First-principles data

At the r²SCAN level, an O atom (bonded to 2 In, 1 Ga and 1 Zn; 3.26 Å from the defect) at interstitial H (charge +1; as a hydroxyl; nearest metals In at 2.7 Å, Ga at 2.7 Å, In at 2.7 Å, In at 2.8 Å and In at 2.9 Å) in amorphous InGaZnO_x (In/Ga/Zn molar ratio 4/1/1) (remark: such values missed their lab check; a learned potential made the glass) shows a ¹⁷O quadrupole coupling C_Q (eQV_zz/h) of 1.82 MHz and a η (EFG) of 0.66.

According to PBE0-D3(BJ), the gas-phase reaction Zr(SiMe3)(NMe2)3 → Zr(NMe2)3 + SiMe3 has a d_reactant(Zr-Si), leaving ligand of 2.772 angstrom, a total Wiberg-Mayer bond order to the leaving ligand of 0.78, a k_rel (relaxed force constant) of the bond undergoing dissociation of 99 N/m, a sum of Bader atomic charges over the leaving ligand in the reactant of -0.47 e and a bond snapping energy (electronic, unrelaxed fragments) of 274 kJ mol⁻¹.

At the r²SCAN level, an In atom (neighbours O at 2.06, 2.07, 2.12, 2.20 and 2.21 Å; nearest metal Ga at 2.92 Å; 2.49 Å from the defect) at an O vacancy holding two H (charge +1; as two H on metals; the missing O was bonded to 2 In and 1 Ga; nearest metals Ga at 1.7 Å, In at 2.0 Å, In at 2.4 Å, Ga at 3.3 Å and Zn at 3.9 Å) in reduced-density amorphous InGaZnO4 (ρ = 4.75 g cm⁻³) (remark: a learned potential made the glass; the structure isn't a minimum in HSE06; this method's Ga and In couplings were 30 to 70% too small in two measured radicals; the isotropic part lacks core polarization; this form is never the stable one in HSE06) shows an isotropic ¹¹⁵In HFCC of -132 MHz, a ¹¹⁵In hyperfine coupling tensor principal component (smallest in magnitude) of -125 MHz, a ¹¹⁵In HFCC (intermediate-magnitude principal component) of -134 MHz and a ¹¹⁵In HFCC (largest-magnitude principal component) of -136 MHz.

At the detailed balance with unit sticking on optB88-vdW//rev-vdW-DF2 level, NbF3(ads) on NbSi2(10-12) with Si termination (remark: the same calculation in rev-vdW-DF2 missed its lab check on binding energies; the surface itself rearranges; some starts fell apart, so it may be short-lived) shows a log10 of the desorption rate constant in s⁻¹ at 200 °C of -16.7, a log10 of the desorption rate constant in s⁻¹ at 300 °C of -10.5 and a log10 of the desorption rate constant in s⁻¹ at 400 °C of -6.2.

At the r²SCAN level, a neutral W vacancy in WC (P-6m2) (removed W referred to the pure element) (remark: not checked against measurements) shows a defect formation energy of 6.42 eV.

According to r2SCAN ΔSCF on r2SCAN+rVV10 geometries, a C atom (bonded to 2 H, C and Si) of intact adsorbed (3-aminopropyl)triethoxysilane on hydroxylated monoclinic HfO2(-111), with 2.3 terminal OH and 2.3 bridging OH per nm² (coverage 0.76 per nm²) (remark: its lab check passed, but had no case like this; partly dissociated, with a bond stretched by over 18%; a bond of the surface opens) has a C 1s binding energy (referenced to the vacuum level of the adsorbate-free surface, calibrated to one measured line) of 288.71 eV.

According to r2SCAN + Boltzmann transport with a constant relaxation time, SrPdIn2 (Cmcm) (r2SCAN structure, axes a < c < b) (remark: this method missed its lab check on Hall coefficients for a constant mean free path) has an ordinary low-field Hall coefficient RH for B ∥ a at 295 K (negative for electrons) of -0.183 ×10⁻¹⁰ m³/C, a weak-field ordinary Hall coefficient at 295 K with the magnetic field along the b axis of 6.33 ×10⁻¹⁰ m³/C, a normal Hall coefficient at 295 K in a weak magnetic field parallel to c (negative for n-type conduction) of 2.39 ×10⁻¹⁰ m³/C and a direction-averaged ordinary low-field Hall coefficient RH at 295 K (negative for electrons) of 2.85 ×10⁻¹⁰ m³/C.

According to LDA, lead- and fluorine-doped TiO2 anatase (1 Pb in place of titanium and 2 F in place of oxygen in 8 formula units) (energetically preferred among sampled configurations, mechanically free) (remark: the same calculation in r2SCAN+rVV10 missed its lab check; these methods wrongly put other TiO2 phases below rutile) has a total energy referenced to the rutile polymorph of -135.9 meV per formula unit.

According to PBEsol ΔSCF on r2SCAN+rVV10 geometries, an N atom (in C3H8HfN; bonded to 2 C and Hf) of the adsorbed product of the step O-H* + (O)2Hf(NEtMe)2* → (O)3Hf(NEtMe)* + HNEtMe (earlier: Hf(NEtMe)4 binds at O-H and loses NEtMe as HNEtMe, then the grafted group loses NEtMe as HNEtMe to another O-H) on hydroxylated α-Al2O3(0001), with 15.3 bridging OH per nm² (coverage 0.73 per nm²) (remark: its lab check passed, but had no case like this; the product may have lower forms) has a N 1s binding energy (referenced to the vacuum level of the adsorbate-free surface, calibrated to one measured line) of 401.78 eV.

According to transition-state theory on RPBE with r2SCAN+rVV10's prefactor, a single adatom of Mo on Cu(111) with one quarter of its top-layer sites taken by In (remark: not checked against measurements; functionals disagree on its spin; the added element's arrangement is assumed; the prefactor is assumed, and may be tenfold off) has a surface exchange rate per path for the adatom at 25 °C of 1.2 s⁻¹, a surface exchange rate per path for the adatom at 100 °C of 350 s⁻¹, a surface exchange rate per path for the adatom at 250 °C of 220000 s⁻¹ and a surface exchange rate per path for the adatom at 400 °C of 7.6e+06 s⁻¹.

At the r2SCAN+rVV10 level, wurtzite Al0.75Sc0.25N with O on 6.25% of the anion sites and compensating vacancies on 2.08% of the cation sites ((0001) film at +1% biaxial strain, one quasi-random Al35Sc12N45O3 cell) shows a mean Born effective charge of Al, ⊥ c of 2.61 e, a mean Born effective charge of aluminum parallel to the c axis of 2.73 e, a mean Born effective charge of Sc, ⊥ c of 2.99 e, a mean Born effective charge of scandium parallel to the c axis of 3.29 e, a mean Born effective charge of N, ⊥ c of -2.69 e and a mean Born effective charge of nitrogen parallel to the c axis of -2.81 e.

According to HSE06 ΔSCF on r2SCAN+rVV10 geometries, a C atom (in C5H3F6O2; bonded to 3 F and C; one of 2 alike) of reacted hexafluoroacetylacetone (enol) (turned into C5H3F6O2 (with H from the slab, on Si)) on Si0.5Ge0.5(100)(2×1) surface with one hydrogen atom bonded to each end of every dimer (areal coverage of 0.82 per square nanometer) (remark: its lab check passed, but had no case like this; one random arrangement of the alloy; other products may be lower) has a C 1s binding energy (referenced to the vacuum level of the adsorbate-free surface, calibrated to one measured line) of 297.25 eV.

According to rev-vdW-DF2//r2SCAN+rVV10, the etch step *IrCl2 + *Cl → IrCl3(g) (the Ir is an adatom, and takes Cl from the terrace) on (111) surface of iridium carrying 3.9 Cl per nm² on the terrace (surface unit cell of 1.02 nm²) (remark: not checked against measurements) has a surface reaction energy before product desorption of -0.09 eV.

According to PBE0-D3(BJ)//ωB97X-D3(BJ), the gas-phase DEA reaction AlH2Br + e⁻ → AlH2⁻ + Br (remark: not checked against measurements) has a minimum energy thermochemically required for the reaction at 0 K of 3.34 eV.

At the PBE0-D3(BJ)//ωB97X-D3(BJ) level, the gas-phase dissociative ionization e⁻ + SiPhF3 → SiF3 + Ph⁺ + 2 e⁻ (remark: not checked against measurements) shows a minimum energy thermochemically required for the reaction at 0 K of 12.78 eV.

According to scalar-relativistic MP2, the C + Lu system (two neutral atoms in free space) (lowest state found, referenced to the free atoms) (remark: not checked against measurements) has an interaction potential at an internuclear distance of 0.2 Å of 6869.4 eV, an interaction potential at an internuclear distance of 0.25 Å of 4163.2 eV, an interaction potential at an internuclear distance of 0.35 Å of 1827.3 eV, an interaction potential at an internuclear distance of 0.4 Å of 1261.8 eV, an interaction potential at an internuclear distance of 0.45 Å of 891.8 eV and an interaction potential at an internuclear distance of 0.5 Å of 645.8 eV.

According to rev-vdW-DF2, solid Zr(C13H14Si)(NMe2)2 (C13H14Si has SMILES c1c[cH-]c([Si]2(c3cc[cH-]c3)CCC2)c1) (molecular solid, P-1, 2 f.u. per primitive cell) has a mean Zr-N bond length of 2.100 angstrom, a mean Zr-C bond length of 2.581 angstrom, a shortest C···H contact between neighbouring molecules of 2.71 angstrom, a closest intermolecular H···H contact of 2.19 angstrom and a closest intermolecular C···C contact of 3.36 angstrom.

At the r2SCAN+rVV10 level, the reaction GeCl2(g) → GeCl2* (addition to dangling bonds; the Ge atom bridges the two sites) at two bonded surface atoms (bare Si and bare Si) on otherwise hydrogen-covered silicon (110) surface (surface cell area 1.25 nm²) (remark: this method missed its lab check on barriers; a barrierless path may exist; a lower path may exist) shows a surface reaction barrier from the adsorbed reactant, E_act of 0.12 eV, a transition-state energy relative to the separated reactants of -0.87 eV and an activation energy of the reverse reaction of 0.67 eV.

According to r²SCAN, zinc replacing silicon (Zn(Si)) in pentatitanium trisilicide (Ti5Si3) (P63/mcm, #193) (remark: not checked against measurements) has an E_sol(Zn), μ_Zn = E_bulk(Zn), μ_Si = E_bulk(Si) of 1.83 eV.

According to r2SCAN+rVV10, tricarbonyl(1,3-cyclohexadiene)ruthenium adsorbed on TiN(111), with a full layer of O in the places of the next N, and H on one O in three (coverage 1.08 per nm², intact) (remark: an idealized termination) has a net Bader charge of the adsorbate of 0.04 e and a Φ(with adsorbate) − Φ(without adsorbate) of 0.01 eV.

According to r2SCAN ΔSCF on r2SCAN+rVV10 geometries, a C atom (bonded to O and Mo; one of 5 alike) of intact adsorbed Mo(CO)6 on bare CoSi2(111), ending in a Si-Co-Si trilayer (coverage 0.91 per nm²) (remark: its lab check passed, but had no case like this; at best metastable, as a reacted form is lower) has a C 1s core-electron binding energy (CEBE) from EF on a scale anchored to one measured line of 286.14 eV.

According to r²SCAN, an O atom (neighbours Ga at 1.96 Å (which has 4 O), Zn at 2.00 Å (4 O), In at 2.23 Å (6 O); H at 1.94 Å; 1.94 Å from the defect) with the most spin in its sphere at interstitial H (charge 0; as H on metal; nearest metals Ga at 1.8 Å, Zn at 2.6 Å, Zn at 2.7 Å, Ga at 2.7 Å and In at 3.1 Å) in amorphous InGaZnO_x (In/Ga/Zn molar ratio 5/1/6) (remark: a learned potential made the glass; this form is never the stable one in HSE06) has a l = 0 component of the spin population in the atom's PAW augmentation sphere of 0.011 electrons and a p spin population ρp inside the atom's PAW sphere of 0.292 electrons.

At the rev-vdW-DF2 level, the SiFI* → SiF* + I* step on the Si-terminated PtSi(011) slab (axes b < a < c) shows a transition-state Si–I bond length for the bond being broken of 2.93 angstrom, a ν‡ (magnitude of the imaginary frequency, fixed slab) of 19 cm-1, a net Bader charge of the adsorbate at the transition state of 0.14 e and a ZPVE correction to the forward barrier height of -0.01 eV.

At the r2SCAN+rVV10//rev-vdW-DF2 level, the reaction Mo((CH3)3CN)2(N(CH3)2)(NH)* + H* → Mo((CH3)3CN)2(NH)* + HN(CH3)2* on Mo/N-terminated β-Mo2N(001) (remark: the same calculation in rev-vdW-DF2 missed its lab check; the program warned about an electronic state; the saddle is only one stage's, and another may be higher; DFT didn't follow the whole path) shows an ETS − EIS, with the reactants adsorbed separately as the initial state of 1.70 eV.

At the ωB97M-V/C-PCM//B3LYP-D4 level, the aqueous cleavage of the Si-O bond of Si(OH)2-O in the ring Si(OH)2O(SiH2O)4 (a cluster model of SiO2) by water (microsolvated by 3 additional waters, in pure water, associative channel) (remark: this method missed its lab check; in ωB97M-V/SMD it lies below a neighboring minimum, so is no barrier from that side) shows a free energy at 25 °C of the second activated complex (2 hydrogen transfers) relative to the sum of the individual reactant free energies of 87.8 kJ mol⁻¹, a G_rel of the 3rd TS (H transfer, T = 25 °C, zero at separated reactants) of 79.2 kJ mol⁻¹ and a ΔG(isolated reactants → Si–O cleavage TS4) at 25 °C of 70.9 kJ mol⁻¹.

At the harmonic transition-state theory on RPBE//rev-vdW-DF2 level, hydrogen transfer from adsorbed HCO to the N-terminated ε-TaN(10-11) surface to form adsorbed CO (remark: the saddle has no imaginary mode on a rigid slab; the barrier may be too low, as DFT didn't follow the whole path) shows a log10 kf(200 °C) in s⁻¹ of 2.1, a log10 kf(300 °C) in s⁻¹ of 4.2, a log10 kf(400 °C) in s⁻¹ of 5.7 and a common logarithm of the rate constant of the back reaction in s⁻¹ per site, at 300 °C and unit coverages of 7.9.

According to r2SCAN + Boltzmann transport with a constant relaxation time, LuNiAl4 (Cmcm, #63) (r2SCAN-relaxed structure, a < c < b) (remark: this method missed its lab check on Hall coefficients for a constant mean free path; so anisotropic that a polycrystal's value can lie far from the mean) has an ordinary low-field Hall coefficient RH for B ∥ a at 295 K (negative for electrons) of 2.17 ×10⁻¹⁰ m³/C, a weak-field ordinary Hall coefficient at 295 K with the magnetic field along the b axis of 1.11 ×10⁻¹⁰ m³/C, a normal Hall coefficient at 295 K in a weak magnetic field parallel to c (negative for n-type conduction) of 0.571 ×10⁻¹⁰ m³/C and a direction-averaged ordinary low-field Hall coefficient RH at 295 K (negative for electrons) of 1.28 ×10⁻¹⁰ m³/C.

According to rev-vdW-DF2//r2SCAN+rVV10, initially bare Pd(110), after adsorbing 9.3 Cl per nm² (0.86 nm² cell) (remark: a rebuilt layer, which a real surface needn't reach; its electronic state is in doubt; r2SCAN+rVV10 missed its lab check on level shifts; r2SCAN+rVV10's magnetism here may be an artefact) has a Φ of 6.09 eV and a Δφ vs. the unmodified surface of 1.05 eV.

According to r2SCAN+rVV10//rev-vdW-DF2, Rh2Si (011) (Pnma, #62) (outer planes as cut: Rh2/Rh2/Rh2/Rh2 at depths of 0.0/0.9/1.3/2.2 Å, axes: 5.5 × 3.9 × 7.4 Å) (remark: not checked against measurements) has a work function of 4.41 eV.

According to r2SCAN ΔSCF, an O atom (neighbours Ga at 1.86 Å (which has 4 O), In at 2.25 Å (4 O), Zn at 2.25 Å (4 O), In at 2.29 Å (6 O); 2.45 Å from the defect) at an O vacancy (charge 0; the missing O was bonded to 1 In, 1 Ga and 1 Zn; nearest metals Ga at 1.5 Å, In at 1.7 Å, Zn at 2.0 Å, Ga at 3.1 Å and Zn at 3.5 Å) in amorphous InGaZnO_x (In/Ga/Zn molar ratio 2/1/1) (remark: not checked against measurements; a learned potential made the glass) has an O 1s XPS binding energy shift vs. the mean over O atoms in the defect-free film of 0.18 eV.

At the r2SCAN + T-matrix and Boltzmann transport level, an yttrium substitutional (Y(Ge)) in diamond-cubic germanium (q = +1, Y relaxed off-site, no electron–phonon scattering, defect density 1e20 cm⁻³, T = 300 K, relaxation time approximation) (remark: this method missed its lab check on dopants that give free carriers; rough, as an atom is too loosely held to be harmonic; sensitive to a small gap between the defect's levels) shows a frequency below which phonons contribute 50% of κL of 1.3 THz and a phonon mean free path at 50% cumulative thermal conductivity of 120 nm.

At the r2SCAN+rVV10 level, tetragonal (P42/nmc) HfO2 with Y on 6.25% of the cation sites and Nb on 6.25% of the cation sites (clamped to the polar phase's (001) plane at 0% biaxial strain, in its own lowest orientation, one quasi-random Hf28Y2Nb2O64 cell) (remark: this method missed its lab check; the tetragonal cell is distorted, and is tetragonal only on average) shows an εr^S (static, mean) of 46.9, a clamped static out-of-plane κ for a fourfold axis lying in the film plane of 56.9, a minimum principal static dielectric constant (clamped, constant strain) of 18.3, an intermediate principal value of the clamped static dielectric tensor of 52.6 and an ε_max^S (static, largest principal value) of 69.8.